DFT results

Q: What does r²SCAN give for Si at the Σ19 (331)[1-10] symmetric tilt grain boundary in fcc Cu (substituting for Cu 0.9 Å from the boundary plane, one solute atom per 1.11 nm²) (remark: this method missed its lab check)?
A: The solute binding energy relative to a substitutional site in bulk Cu, negative if bound is -0.21 eV.

Task: estimate the r²SCAN result for tellurium at the coincidence-lattice interface between the (111) face of Cu and the (0001) face of Ru (solute coverage 1 atom per 0.72 nm², 13:12 coincidence cell, 16.1° rotation, Ru strained -2.7% and -2.7%) (remark: not checked against measurements; an idealized interface, with no sites tried inside the Ru).
Answer: segregation energy at the most stable site, relative to a substitutional site in bulk Cu (negative = favorable segregation) -0.45 eV